r2SCAN predicts that Ca3 Sn3 Zn2 [Cmcm] has a plasma frequency of 1.60 eV, a rms Fermi velocity of 3.65 ×10⁵ m/s, a resistivity times mean free path of 79.1 ×10⁻¹⁶ Ω m², a lowest plasma frequency of 1.28 eV, a highest plasma frequency of 2.08 eV and a resistivity times mean free path along best axis of 50.9 ×10⁻¹⁶ Ω m².
r2SCAN predicts that LaPt2Si [Cmcm] has a plasma frequency of 4.34 eV, a rms Fermi velocity of 5.01 ×10⁵ m/s, a resistivity times mean free path of 13.8 ×10⁻¹⁶ Ω m², a lowest plasma frequency of 4.18 eV, a highest plasma frequency of 4.57 eV and a resistivity times mean free path along best axis of 12.6 ×10⁻¹⁶ Ω m².
r2SCAN gives Ca1 Cu6 Sb2 [P4/mmm] a plasma frequency of 5.30 eV, a rms Fermi velocity of 7.87 ×10⁵ m/s, a resistivity times mean free path of 14.5 ×10⁻¹⁶ Ω m², a lowest plasma frequency of 4.93 eV, a highest plasma frequency of 5.47 eV and a resistivity times mean free path along best axis of 13.8 ×10⁻¹⁶ Ω m².
r2SCAN gives Th3Co3Sb4 [I-43d] a plasma frequency of 0.94 eV, a rms Fermi velocity of 0.95 ×10⁵ m/s, a resistivity times mean free path of 57.8 ×10⁻¹⁶ Ω m² and a spin polarisation of current of -100 %.
r²SCAN+rVV10 gives Bi5 S7 [C2/m] a plasma frequency of 2.59 eV, a rms Fermi velocity of 4.52 ×10⁵ m/s, a resistivity times mean free path of 36.5 ×10⁻¹⁶ Ω m², a lowest plasma frequency of 1.20 eV, a highest plasma frequency of 3.40 eV and a resistivity times mean free path along best axis of 24.6 ×10⁻¹⁶ Ω m².
r2SCAN predicts that Li3 Mn1 Np3 Se8 [R-3m] has a plasma frequency of 1.42 eV, a rms Fermi velocity of 2.11 ×10⁵ m/s, a resistivity times mean free path of 58.0 ×10⁻¹⁶ Ω m², a lowest plasma frequency of 0.70 eV, a highest plasma frequency of 1.66 eV and a resistivity times mean free path along best axis of 43.8 ×10⁻¹⁶ Ω m².
r2SCAN gives Al1 Mo1 Ti3 [Cmcm] a plasma frequency of 2.48 eV, a rms Fermi velocity of 1.91 ×10⁵ m/s, a resistivity times mean free path of 17.2 ×10⁻¹⁶ Ω m², a lowest plasma frequency of 2.28 eV, a highest plasma frequency of 2.68 eV and a resistivity times mean free path along best axis of 15.5 ×10⁻¹⁶ Ω m².
r2SCAN predicts that Tm3Pd4Ge4 [Immm] has a plasma frequency of 3.08 eV, a rms Fermi velocity of 3.37 ×10⁵ m/s, a resistivity times mean free path of 20.4 ×10⁻¹⁶ Ω m², a lowest plasma frequency of 2.52 eV, a highest plasma frequency of 3.62 eV and a resistivity times mean free path along best axis of 16.5 ×10⁻¹⁶ Ω m².